Simulation summary

A loss peak (mostly the scissor of CH2 bonded to two C) in the infrared difference spectrum (after less before, reacting groups only, field normal to the surface, 20 cm-1 line width) of the step O-H* + O-Ru(EtCp)* → (O)2Ru* + EtCpH (earlier: Ru(EtCp)(dmpd) binds at O-H and loses dmpd as Hdmpd; dmpd = 2,4-dimethylpentadienyl) on a-SiO₂ terminated by OH at an areal density of 4.1 nm⁻² (1.5 nm² cell) was studied in r2SCAN+rVV10 (remark: such values missed their lab check in r2SCAN+rVV10; one small patch, and a learned potential made the glass; the product may have lower forms), where its band position (harmonic approximation) equals 1460 cm⁻¹. Within r2SCAN + harmonic transition-state theory, chlorine hopping between interstitial positions in W₂C (space group P3̄1m) (in the fastest direction, within the (001) plane, under 1 bar of Cl2, as if the solution stayed dilute and no compound formed) (remark: not checked against measurements; reaching this path from the most stable site may cost more) is found to have a log10 permeability in atoms/(m·s) at 100 °C of -71.7, a log10 permeability in atoms/(m·s) at 400 °C of -32.2 and a log10 permeability in atoms/(m·s) at 800 °C of -13.8. Within TASK on r2SCAN geometries, GaSb (space group F-43m) doped with Be to 1.1×10²¹ cm⁻³ (6.25% substitution of Ga) (periodic array of neutral dopants, at the undoped r2SCAN+rVV10 lattice, no spin-orbit coupling) (remark: not checked against measurements) is found to have an rms hole–impurity matrix element times supercell volume at momentum transfer 0.73 Å⁻¹, 0.32 eV from the band edge of 21 eV Å³. Within dielectric-dependent r2SCAN hybrid on r2SCAN geometries, Cr_Ga at the Ga core of the perfect 60° dislocation in GaAs (space group F4̄3m) (Burgers vector 1/2⟨110⟩, line along ⟨110⟩, glide plane (111), core structure: glide set, with a 5/7 ring and a single period, one defect per 16.0 Å of line) (remark: the same calculation in r2SCAN missed its lab check in Si; includes the potential of a charged line, which depends on the cell) is found to have a binding energy to the dislocation in charge state -1 (positive = attractive) of 0.87 eV. gaseous ReOF2 (name: difluorooxorhenium) was studied in G0W0@ωB97X-D3(BJ)//ωB97X-D3(BJ) (remark: not checked against measurements), where its vertical ionization energy from occupied level 7 (counted from the HOMO, degenerate levels as one) equals 15.9 eV, its vertical ionization energy from occupied level 8 (counted from the HOMO, degenerate levels as one) equals 16.0 eV, its vertical ionization energy from occupied level 9 (counted from the HOMO, degenerate levels as one) equals 16.6 eV, its vertical ionization energy from occupied level 10 (counted from the HOMO, degenerate levels as one) equals 16.9 eV, its vertical ionization energy from occupied level 11 (counted from the HOMO, degenerate levels as one) equals 17.7 eV and its vertical ionization energy from occupied level 12 (counted from the HOMO, degenerate levels as one) equals 30.2 eV. Within DD-r2SCAN, carbon at the oxygen position neighboring an oxygen-site vacancy in monoclinic HfO₂ (on the O site with 4 Hf neighbours at a mean 2.20 Å and the O site with 3 Hf neighbours at a mean 2.08 Å, net spin 0 μB at charge +2 and 1 μB at charge +1, in a metastable form at charge +1) (remark: it has rearranged away from the named sites; one charge is never the lowest (negative U)) is found to have a (+2/+1) charge transition level above the VBM of 4.92 eV and a (+2/+1) charge transition level below the CBM of 1.66 eV. P on Si's site near Si on Ti's site in TiSi (space group Pnma) was studied in r2SCAN + defect scattering theory (remark: not checked against measurements; only the initial slope, as a whole at.% may add far less), where its isotropic average of the dilute-limit defect resistivity per at.% equals 70.2 μΩ cm per at.%, its a-axis residual resistivity per atomic percent in the dilute limit equals 74.1 μΩ cm per at.%, its residual resistivity increase per at.% of defects along [010], dilute limit equals 64.4 μΩ cm per at.% and its specific residual resistivity along the c axis (dilute limit) equals 72.1 μΩ cm per at.%. Within DFT (PBEsol), Zn diffusion along the Σ3 (112)[1-10] symmetric tilt grain boundary in bcc Mo (remark: the same calculation in r2SCAN missed its lab check) is found to have a segregation energy, E_seg, with respect to the most stable bulk site in Mo (negative for attraction) of -0.16 eV.